HfSnO4 [Cmmm]; r²SCAN's harmonic phonons, and in part a learned potential's expansion of a structure that it relaxed and DFT didn't; band gap shift due to zero-point motion, with phonons from r2SCAN: -417 meV; band gap renormalization at 300 K relative to the static lattice (r2SCAN phonons): -485 meV; temperature derivative of the energy gap at T ≈ 300 K, with r²SCAN phonons: -0.479 meV/K